DFT results

| formula | space group | case | observed | functional | remark | surface energy [J/m2] |
|---|---|---|---|---|---|---|
| B1 cesium iodide (001) surface | - | 15.6 Å thick layer | - | DFT (PBE) | - | 0.10 |
| ZnBi (001) surface | No. 61 | 12.3 Å thick layer | - | r2SCAN meta-GGA | doubtful: it includes the strain energy of another functional's geometry | 0.26 |
| InGaAsSb (11-20) surface | No. 160 | 4.3 Å thick layer | - | MACE-MPA-0 (machine-learned potential) | - | 0.30 |
| NbReGe<sub>4</sub> (100) surface | No. 12 | 12.4 Å thick layer | - | DFT (PBEsol) | - | 1.50 |
| In<sub>3</sub>AsSb<sub>2</sub> (11-20) surface | No. 156 | 6.8 Å thick layer | - | DFT (PBEsol) | - | 0.47 |
| TaNbCN (11-20) surface | No. 160 | 7.8 Å thick layer | - | DFT (PBEsol) | - | 3.06 |
| β-Ge3N4 | P63/m | (0001) surface, 4.6 Å film | - | PBE+D3(BJ) | doubtful: it includes the strain energy of another functional's geometry | 2.25 |
| HfTiSi<sub>2</sub> (010) surface | No. 26 | 10.3 Å thick layer | - | SevenNet-l3i5 (machine-learned potential) | - | 2.12 |
| In<sub>2</sub>NP (11-20) surface | No. 160 | 3.8 Å thick layer | - | DFT (PBEsol) | - | 0.52 |
| barium diselenide (010) surface | No. 15 | 12.0 Å thick layer | - | DFT-LDA | - | 0.69 |
| Ru | Fm-3m | (111) surface, 13.2 Å film | - | MACE-MPA-0 (machine-learned potential) | - | 2.31 |
| half-Heusler ScAuSn (110) surface | No. 216 | 9.1 Å thick layer | - | DFT (PBE) | doubtful: it includes the strain energy of another functional's geometry | 1.24 |
| In5P2As3 | R3m | (11-20) surface, 4.2 Å film | - | PET-MAD-S 1.6 (machine-learned potential) | - | 0.52 |
| CrB-type calcium monosilicide (001) surface | - | 7.8 Å thick layer | - | DFT (PBE) | - | 0.82 |
| BaCo<sub>2</sub>As<sub>2</sub> (101) surface | No. 139 | 11.1 Å thick layer | - | PW91 | doubtful: it includes the strain energy of another functional's geometry | 0.99 |
| MgYTl | P-62m | (10-10) surface, 6.5 Å film | - | DFT-LDA | doubtful: it includes the strain energy of another functional's geometry | 1.40 |
| AgBiSCl2 | Cmcm | (100) surface, 8.0 Å film | - | DFT (PBE) | - | 0.21 |
| TaNb<sub>2</sub>P<sub>3</sub> (11-20) surface | No. 187 | 10.0 Å thick layer | - | SevenNet-0 (machine-learned potential) | - | 1.84 |
| SrPtGe<sub>3</sub> (100) surface | No. 107 | 9.0 Å thick layer | - | DFT (PBEsol) | - | 0.86 |
| PbSn<sub>4</sub>SeTe<sub>4</sub> (100) surface | No. 107 | 9.0 Å thick layer | - | r2SCAN+rVV10 | doubtful: it includes the strain energy of another functional's geometry | 0.32 |
| LaRu<sub>2</sub>Si<sub>2</sub> (101) surface | No. 139 | 11.7 Å thick layer | - | DFT (PBE) | - | 1.94 |
| IrCo<sub>2</sub> (11-20) surface | No. 164 | 5.3 Å thick layer | - | MACE-MPA-0 (machine-learned potential) | - | 2.42 |
| rock-salt calcium oxide (001) surface | No. 225 | 7.2 Å thick layer | CaO (Fm-3m): mean surface energy 1.37 J/m² (powder, 296 K, surface enthalpy from heat of solution, heat of dissolution) | r2SCAN meta-GGA | doubtful: it includes the strain energy of another functional's geometry | 0.78 |
| Ga<sub>2</sub>Al<sub>2</sub>P<sub>3</sub>As (010) surface | No. 8 | 5.9 Å thick layer | - | MACE-MPA-0 (machine-learned potential) | - | 0.67 |
| BNbO<sub>4</sub> (110) surface | No. 141 | 6.7 Å thick layer | - | DFT (PBE) | - | 1.20 |
| Fe3Sn | P63/mmc | (0001) surface, 8.5 Å film | - | DFT (PBE) | doubtful: it includes the strain energy of another functional's geometry | 1.32 |
| TiO2-II | Pbcn | (010) surface, 11.2 Å film | TiO2 (rutile, P42/mnm): mean surface energy 2.2 J/m² (calorimetry) | DFT (PBE) | - | 0.80 |
| ZrSe2 | Pca21 | (100) surface, 6.7 Å film | - | rSCAN | doubtful: it includes the strain energy of another functional's geometry | 0.81 |
| Al | Fm-3m | (110) surface, 9.9 Å film | Al (Fm-3m): mean surface energy 0.98 J/m² | DFT (PBEsol) | - | 1.18 |
| Pt<sub>4</sub>GeSi (100) surface | No. 12 | 10.0 Å thick layer | - | DFT (PBEsol) | - | 1.36 |
| CaBe<sub>2</sub>Ge<sub>2</sub> (100) surface | No. 129 | 12.1 Å thick layer | - | DFT (PBE) | - | 0.87 |
| InGa<sub>2</sub>As<sub>3</sub> (100) surface | No. 44 | 8.1 Å thick layer | - | RPBE | doubtful: it includes the strain energy of another functional's geometry | 0.35 |